Computed values

We ran PET-MAD-S 1.6+D3(BJ) (machine-learned potential) on ZnPbSe2 (space group R3m, rhombohedral) and found that its formation enthalpy is -0.54 eV/atom.

We ran PET-OMat-S (machine-learned potential) on Ta3Ge4Si2 (space group C2, monoclinic) and found that its formation enthalpy is -0.29 eV/atom.

We ran DFT-LDA on Zn2CdO3 (space group P31m, trigonal) (remark: doubtful: it includes the strain energy of another functional's geometry) and found that its formation enthalpy is -1.49 eV/atom.

We ran r2SCAN meta-GGA on WGeSi (space group Fmm2, orthorhombic) (remark: doubtful: it includes the strain energy of another functional's geometry) and found that its formation enthalpy is -0.06 eV/atom.